We ran r2SCAN+U+rVV10 shifted to the HSE06 gap on Cr2O2ClF (space group Pmm2) and found that its photon energy hν at the 1 per micron onset of direct absorption is 3.72 eV, its calculated absorption threshold measured from the band-gap energy is 0.05 eV, its photon energy hν at the 10 per micron onset of direct absorption is 4.58 eV, its linear absorption coefficient (direct transitions, 589 nm) is 0.00 per μm and its theoretical maximum power conversion efficiency of a 0.5 μm thick solar cell from direct absorption is 0.5 %.
When RaNbF6 (space group C2/m) is calculated with r²SCAN, the absolute value of the spin moment μS at the Nb site (SOC included) is 0.48 μB and the net spin moment μS from a spin-orbit calculation is 1.00 μB per formula unit.
We ran r2SCAN+rVV10 on Y6AgTe5 (space group C2/m) and found that its ε2^inter(3 eV) is 5.1 and its ε2^inter(5 eV) is 8.5.
We ran r2SCAN+rVV10 on Ba6P2N (space group P21/c) and found that its C44 is 19.7 GPa, its C55 is 15.9 GPa, its C66 is 15.9 GPa, its C15 is 0.1 GPa, its C25 is -1.1 GPa and its C35 is 4.8 GPa.
When Mg15In (space group P-6m2) is calculated with r²SCAN, the V/N is 22.5 Å^3/atom.
We ran HSE06 on C12H9ClN2O4 (space group P-1) and found that its calculated Eg is 2.05 eV.
We ran r²SCAN on Ti2Fe2RhPtGa2 (space group P-4m2) and found that its average Bader charge of Ti is 1.43 e, its average Bader charge of Fe is -0.21 e, its average Bader charge of Rh is -1.26 e, its average Bader charge of Pt is -1.60 e and its average Bader charge of Ga is 0.21 e.
When Tl2UF7 (space group C2/c) is calculated with HSE06, the largest sphere-integrated U moment magnitude is 0.86 μB.
When AlCr4Se8 (space group F-43m) is calculated with r²SCAN, the main component Vzz of the EFG tensor at Al is 0.00 ×10²¹ V/m², the main component Vzz of the EFG tensor at Cr is -0.17 ×10²¹ V/m², the (Vxx − Vyy)/Vzz at the Cr site is 0.00, the magnitude of CQ(Cr) is 0.601 MHz and the highest ν_NQR(Cr) is 0.300 MHz.
We ran r²SCAN on LiMg2ScSe4 (space group P2/m) and found that its magnitude of CQ(Sc) is 8.21 MHz and its highest ν_NQR(Sc) is 1.76 MHz.
We ran r²SCAN on YGe3 (space group Cmcm) and found that its ΔHf is -0.47 eV per atom.
When ZnVSi2O6 (space group C2/c) is calculated with r2SCAN+U, the calculated Eg is 1.56 eV.
When Ca4NiCo3Si8O24 (space group P1) is calculated with r2SCAN+U, the mean Ca Bader volume is 11.6 Å^3, the mean Ni Bader volume is 8.7 Å^3, the mean Co Bader volume is 9.0 Å^3, the mean Si Bader volume is 2.8 Å^3 and the mean O Bader volume is 14.1 Å^3.
When K2PdC2 (space group P-3m1) is calculated with r²SCAN, the average Bader charge of K is 0.79 e, the average Bader charge of Pd is -0.29 e and the average Bader charge of C is -0.65 e.
We ran r²SCAN on La2Ir4GaP3 (space group P-4m2) and found that its average Bader charge of La is 1.60 e, its average Bader charge of Ir is -0.73 e, its average Bader charge of Ga is 0.55 e and its average Bader charge of P is -0.27 e.
When Hf2N (space group P-3m1) is calculated with r²SCAN, the real part of the dielectric function at 633 nm is 5.8 and the imaginary part of the dielectric constant at a wavelength of 633 nm is 12.
We ran r2SCAN+rVV10 shifted to the HSE06 gap on Ba2TeF2 (space group I4/mmm) and found that its photon energy hν at the 1 per micron onset of direct absorption is 3.26 eV, its calculated absorption threshold measured from the band-gap energy is 0.06 eV, its photon energy hν at the 10 per micron onset of direct absorption is 3.91 eV, its linear absorption coefficient (direct transitions, 589 nm) is 0.00 per μm and its theoretical maximum power conversion efficiency of a 0.5 μm thick solar cell from direct absorption is 2.4 %.
We ran r²SCAN on LaFeC (space group C2/m) and found that its Curie–Weiss temperature is -964 K, its magnon bandwidth W is 315 meV, its spin-wave velocity along the fastest direction is 120 km/s and its minimum spin-wave velocity is 74 km/s.
We ran r²SCAN on Ba4LuIr3O12 (space group R-3m) and found that its mean Ba Bader volume is 22.7 Å^3, its mean Lu Bader volume is 11.1 Å^3, its mean Ir Bader volume is 11.4 Å^3 and its mean O Bader volume is 12.7 Å^3.
When Sr2CaRh (space group Cmcm) is calculated with r2SCAN+rVV10, the shear modulus of elasticity is 12.6 GPa, the Young's modulus E is 31.8 GPa, the negative ratio of transverse to axial strain is 0.27, the crystallographic density Dx is 3.84 g cm⁻³, the bulk modulus under hydrostatic loading is 22.0 GPa and the universal anisotropy index A^U is 0.31.
When Nb2P5 (space group Pnma) is calculated with r²SCAN, the shear modulus of elasticity is 89.1 GPa, the Young's modulus E is 222 GPa, the negative ratio of transverse to axial strain is 0.25, the crystallographic density Dx is 5.05 g cm⁻³, the bulk modulus under hydrostatic loading is 145 GPa and the universal anisotropy index A^U is 0.41.
When LaIrC2 (space group Amm2) is calculated with r²SCAN, the mean La Bader volume is 19.4 Å^3, the mean Ir Bader volume is 20.1 Å^3 and the mean C Bader volume is 10.7 Å^3.
When RbSnSe2S (space group P-1) is calculated with r2SCAN+rVV10 shifted to the HSE06 gap, the calculated absorption threshold measured from the band-gap energy is 0.50 eV, the photon energy hν at the 10 per micron onset of direct absorption is 2.89 eV, the linear absorption coefficient (direct transitions, 589 nm) is 0.00 per μm and the theoretical maximum power conversion efficiency of a 0.5 μm thick solar cell from direct absorption is 12.2 %.
When K2Na2Sm4Ta2O13 (space group C2/c) is calculated with r²SCAN, the density-of-states mass of conduction electrons is 0.67 m0, the effective density of states at the conduction band edge at room temperature is 1.4e+19 cm⁻³, the gap to the next-higher conduction band is 0.31 eV, the effective mass of holes is 3.6 m0, the hole density-of-states effective mass is 5.4 m0 and the valence-band effective DOS at room temperature is 3.1e+20 cm⁻³.
We ran r²SCAN on NiZn4 (space group I4/m) and found that its Drude plasma energy ħΩ_p is 6.34 eV, its Fermi velocity vF (rms) is 9.25 ×10⁵ m/s, its product of electrical resistivity ρ and carrier mean free path λ is 12.2 ×10⁻¹⁶ Ω m², its minimum plasma frequency is 6.22 eV, its maximum plasma frequency is 6.56 eV and its resistivity–mean free path product along the best axis is 11.4 ×10⁻¹⁶ Ω m².
When PbMg(BO3)2 (space group R-3) is calculated with r²SCAN, the ΔHf is -2.25 eV per atom.
When Ag2Au6Sb (space group C2/m) is calculated with r²SCAN, the ρλ along the worst axis is 14.1 ×10⁻¹⁶ Ω m².
We ran r2SCAN+rVV10 on Cs2K2CdSb2 (space group R-3m) and found that its electron eff. mass (ab plane) is 0.29 m0 and its electron effective mass along the c axis is 0.30 m0.
We ran r²SCAN on KNa2TaO4 (space group I-42m) and found that its shortest Ta–O distance is 1.86 angstrom, its shortest Na–O distance is 2.29 angstrom and its shortest K–O distance is 2.81 angstrom.
When Sr2AuZn (space group Amm2) is calculated with r²SCAN, the calculated Eg is 0.00 eV.
When ScNiGa (space group Pnma) is calculated with r²SCAN, the abs. cross section per particle volume (small sphere in water, 400–700 nm) is 17 μm²/μm³ and the abs. cross section per particle volume (small sphere in water, 700–1350 nm) is 6.5 μm²/μm³.
We ran r²SCAN on Ca2Zn3In (space group Cm) and found that its average Bader charge of Ca is 1.36 e, its average Bader charge of Zn is -0.63 e and its average Bader charge of In is -0.83 e.